Task: estimate the r2SCAN meta-GGA result for BaLaPd₆Au₄ in #71 (remark: without LO-TO splitting).
Answer: highest zone-center phonon frequency 214 cm-1

Q: What does DFT-LDA give for Rb₂ZnGeTe₄ in #121 (remark: without LO-TO splitting)?
A: The highest zone-center phonon frequency is 228 cm-1.

Q: What does DFT (PBEsol) give for ordered Zn₂PbSe₂Te₀.₅S₀.₅ in #8 (on the lattice of Zn4Hg2Se4TeS) (remark: without LO-TO splitting)?
A: The highest zone-center phonon frequency is 276 cm-1.

Task: estimate the DFT-LDA result for α-titanium (+1% uniaxial strain along [11-20], other dimensions held) (remark: without LO-TO splitting).
Answer: highest zone-center phonon frequency 205 cm-1